DFT results

HfNb2N (space group P4/nmm), (100) surface, 9.7 Å film
functional: r²SCAN
density of states within about 0.2 eV of the Fermi energy: 0.782 states/eV per atom